Calculated properties

Ba₆Ge₂₅ clathrate by r2SCAN -> atomization energy per atom 3.85 eV per atom
cubic Au₂HfAl [Fm3̄m] by r²SCAN+rVV10 -> atomization energy per atom 5.04 eV per atom
orthorhombic Cs₄Ge(P₂Se₆)₂ [Pca2₁] by r²SCAN+rVV10 -> atomization energy per atom 3.25 eV per atom
hcp Sc [P63/mmc] by r²SCAN+rVV10 -> atomization energy per atom 4.21 eV per atom [measured: cohesive energy = 377.8 kJ/mol (enthalpy of atomisation)]
Co2SiO4 [Pnma] by r2SCAN -> atomization energy per atom 5.54 eV per atom
rhombohedral B₄C, r²SCAN-relaxed geometry by AFQMC -> atomization energy per atom 6.34 eV per atom [measured: cohesive energy = 3020 kJ/mol]
dimorphite (As₄S₃) by r2SCAN -> atomization energy per atom 3.03 eV per atom
zincblende CuF by r2SCAN -> atomization energy per atom 3.32 eV per atom
NbFeSb [F-43m] by r2SCAN -> atomization energy per atom 4.80 eV per atom
orthorhombic GdNi [Cmcm] by r2SCAN -> atomization energy per atom 4.65 eV per atom
monoclinic RhSi [P2₁/c], r²SCAN-relaxed geometry by RPA -> atomization energy per atom 5.81 eV per atom
OsSb2 [Pnnm] by r2SCAN -> atomization energy per atom 4.46 eV per atom
α-WCl₆ by r2SCAN -> atomization energy per atom 3.29 eV per atom
rhombohedral TiF₃ [R3̄c] by r2SCAN -> atomization energy per atom 5.46 eV per atom [measured: cohesive energy = 5.36 eV per atom (heats of formation)]
hexagonal Zr₅Sn₃ [P6₃/mcm] by r2SCAN -> atomization energy per atom 5.41 eV per atom
hexagonal Th₇Rh₃ [P6₃mc] by r2SCAN -> atomization energy per atom 6.38 eV per atom
Ba-I by r²SCAN+rVV10 -> atomization energy per atom 2.23 eV per atom [measured: cohesive energy = 180 kJ/mol (sublimation enthalpy)]
chalcopyrite AgAlS2 [I-42d] by r2SCAN -> atomization energy per atom 4.01 eV per atom
orthorhombic ZrGeTe₄ [Cmc2₁] by r²SCAN+rVV10 -> atomization energy per atom 3.94 eV per atom
V2C [Pbcn] by r2SCAN -> atomization energy per atom 6.20 eV per atom
TiP-type MoC by r2SCAN -> atomization energy per atom 6.55 eV per atom
monoclinic TeCl₄ [C2/c] by r2SCAN -> atomization energy per atom 2.21 eV per atom [measured: cohesive energy = 2.11 eV per atom (heats of formation)]
cubic HgF₂, r²SCAN-relaxed geometry by AFQMC -> atomization energy per atom 2.37 eV per atom [measured: cohesive energy = 2.25 eV per atom (heats of formation)]
Heusler Ni₂HfAl [Fm3̄m] by r²SCAN+rVV10 -> atomization energy per atom 5.70 eV per atom
Heusler Cu₂NiSn by r2SCAN -> atomization energy per atom 3.83 eV per atom
orthorhombic Ag₂PdO₂ [Immm] by r2SCAN -> atomization energy per atom 3.41 eV per atom
rhombohedral Na₂SrGeS₄ [R3c] by r2SCAN -> atomization energy per atom 3.84 eV per atom
full-Heusler Co₂TiGa, r²SCAN-relaxed geometry by RPA -> atomization energy per atom 4.36 eV per atom
cubic elpasolite Cs₂KMnF₆ by r2SCAN -> atomization energy per atom 4.11 eV per atom
EuPO4 [P21/c] by r2SCAN -> atomization energy per atom 5.79 eV per atom
Co2MnSn [Fm-3m] by r2SCAN -> atomization energy per atom 4.09 eV per atom
trigonal EuZn₂P₂ [P3̄m1] by r²SCAN+rVV10 -> atomization energy per atom 3.44 eV per atom